First-principles data

compound, space group, system, functional, volume per atom [A^3/atom]
HfOI2, R3m, at 0.5 GPa, r2SCAN+D3(BJ), 23